3C-SiC (F-43m), vanadium (V, which isn't a vacancy) on Si's site, 3C polytype, charge -1, spin 1, about Td symmetry, nucleus: C with 4 Si at 1.87 to 1.89 Å, 4.78 Å from the atom with the most spin, mean of 12 alike / PBEsol on HSE06 geometries (remark: not a gapped ground state in this method) / ¹³C isotropic hyperfine parameter a<sub>iso</sub> 3.82 MHz / dipolar part of the ¹³C hyperfine interaction, (A∥ − A<sub>iso</sub>)/2 0.06 MHz / Voronoi atomic spin population ρ 0.002 electrons
diamond (C), defect pair of the carbon self-interstitial and substitutional magnesium, charge -1, spin 1/2, about Cs symmetry, nucleus: C with 3 C at 1.34 to 1.41 Å, part of the defect and with the most spin / HSE / ¹³C isotropic hyperfine parameter a<sub>iso</sub> 86.5 MHz / dipolar part of the ¹³C hyperfine interaction, (A∥ − A<sub>iso</sub>)/2 79.9 MHz / Voronoi atomic spin population ρ 0.663 electrons / s contribution to the site's PAW-sphere spin magnetisation 0.026 electrons / p-projected spin magnetization within the atom's PAW sphere 0.430 electrons